With DFT-r2SCAN, we obtain for NaLi₃BaB₆O₁₂ in R3̄ a K0 of 67 GPa.